compound, space group, functional, cell volume per atom [Å^3/atom]
tetragonal H2KNa, "P4/mmm, tetragonal", GGA-PBEsol, 18.1
Sc2Ta3C4, C2/m, r²SCAN, 12.8